{"formula": "MgSn2O3", "sg": "C2/m, #12", "xc": "mBEEF", "calculated energy band gap [eV]": 2.03}
{"formula": "Ni2CuIn2", "sg": "P3m1, #156", "xc": "r2SCAN+rVV10", "calculated energy band gap [eV]": 0.00}
{"formula": "MoRu5", "sg": "Cmmm", "xc": "hybrid DFT (HSE06)", "calculated energy band gap [eV]": 0.00}
{"formula": "Mg2Co3Ga", "sg": "R-3m, #166", "xc": "hybrid DFT (HSE06)", "calculated energy band gap [eV]": 0.00}